At the DFT (PBEsol) level, a zinc-on-aluminum substitution in tetragonal Al<sub>2</sub>La<sub>3</sub>Mg (P4/mmm) (1/8 substitution) shows an average DOS within approximately ±0.4 eV of the Fermi level of 0.776 states/eV per atom.